First-principles data

DFT-r2SCAN gives Mg2PdSn2 in C2/m a number of electrons in occupied 4d states per Pd atom of 9.5, a Pd 4d-band center vs. EF (occupied states) of -3.67 eV, a number of electrons in occupied 5s states per Sn atom of 1.5, a Sn 5s-band center vs. EF (occupied states) of -7.60 eV, a number of electrons in occupied 5p states per Sn atom of 3.3 and a Sn 5p-band center vs. EF (occupied states) of -3.03 eV.

r²SCAN+rVV10 predicts that Cs3AcTh2Te6 in C2/m has a number of electrons in occupied 5p states per Cs atom of 6.0, a Cs 5p-band center vs. EF (occupied states) of -10.34 eV, a number of electrons in occupied 6d states per Ac atom of 2.1, a number of electrons in occupied 5f states per Ac atom of 0.4, an Ac 5f-band center vs. EF (occupied states) of -4.17 eV and a number of electrons in occupied 6d states per Th atom of 2.6.

DFT-r2SCAN predicts that In7GaO12 in C2/c has a number of electrons in occupied 4p states per Ga atom of 0.8, a VBM-referenced center of mass of the occupied Ga 4p partial DOS of -2.99 eV, a number of electrons in occupied 2p states per O atom of 4.9 and a VBM-referenced center of mass of the occupied O 2p partial DOS of -2.00 eV.

r²SCAN+rVV10 predicts that Na5I4Cl in I4/mmm has a number of electrons in occupied 5p states per I atom of 5.7, a VBM-referenced center of mass of the occupied I 5p partial DOS of -0.98 eV, a number of electrons in occupied 3p states per Cl atom of 5.8 and a VBM-referenced center of mass of the occupied Cl 3p partial DOS of -1.82 eV.